First-principles data

At the r2SCAN+rVV10 level, the (010) surface of C12H8AgN2O4 in P21/c (ending in H (out of CH) over N, half a plane of C, O (out of CO), H, half a plane of C, C (out of CO), half a plane of C, C, C (out of CH) and H) shows an average surface energy of 0.43 J/m2, an E_CBM − E_SS (lowest unoccupied surface state) of 0.53 eV and an average isotropic surface stress (positive = tensile) of 0.1 N/m.

According to r2SCAN meta-GGA, the SrPdSnGe2 (001) surface in No. 107 (top layer Sr, then Sn and, on the other side, top layer Pd, then 2 Ge) has an average surface energy of 0.86 J/m2 and an average isotropic surface stress (positive = tensile) of -0.1 N/m.

According to r2SCAN meta-GGA, the Cu2GaBSe4 (102) surface in No. 82 (top layer Se, then Cu2GaBSe2) has an average surface energy of 0.41 J/m2, an offset of occupied surface levels above the VB edge of 0.11 eV, an E_CBM − E_SS (lowest unoccupied surface state) of 0.38 eV and an average isotropic surface stress (positive = tensile) of 0.4 N/m.

According to r2SCAN meta-GGA, the LuAgPb (10-10) surface in No. 189 (top layer a half layer of Ag, then Pb and, on the other side, top layer a half layer of Ag, then LuAgPb) has an average surface energy of 1.05 J/m2 and an average isotropic surface stress (positive = tensile) of 1.0 N/m.

According to r2SCAN meta-GGA, the Zr5Pb3S (0001) surface in No. 193 (top layer Zr (out of Zr2S), then Zr3Pb3 and, on the other side, top layer ZrS (out of Zr2S), then Zr3Pb3) has an average surface energy of 1.34 J/m2 and an average isotropic surface stress (positive = tensile) of 1.3 N/m.

At the r2SCAN meta-GGA level, the (001) surface of CaYCu4Si4 in P4/mmm (ending in Ca over Si and, on the other side, ending in Si over 2 Cu, Si and Y) shows an average surface energy of 1.61 J/m2 and an average isotropic surface stress (positive = tensile) of -0.1 N/m.

At the r2SCAN+rVV10 level, the ordered Mg0.5Cd0.5SnP2 (001) surface in No. 82 (top layer a half layer of CdSn, then 2 P) shows an average surface energy of 0.96 J/m2, an offset of occupied surface levels above the VB edge of 0.15 eV, an E_CBM − E_SS (lowest unoccupied surface state) of 0.66 eV and an average isotropic surface stress (positive = tensile) of 0.8 N/m.

According to r2SCAN meta-GGA, the Ce3AlTiS7 (10-11) surface in No. 173 (top layer AlS, then a half layer of S, a half layer of S and Ce and, on the other side, top layer a half layer of S, then a half layer of S and Ti) has an average surface energy of 0.78 J/m2 and an average isotropic surface stress (positive = tensile) of 0.4 N/m.